Calculated properties

compound  space group  system  functional  remark  result
Pb₂SnSTe₂  #164  -  LDA  doubtful: the gap is so narrow that the bands may be inverted  effective mass of electrons 0.12 m₀
InGaTe₃  #5  (100) surface plane, 19.1 Å thick film  PBEsol  doubtful: the cell's symmetry or starting geometry may have kept it from a lower structure  electron affinity 4.56 eV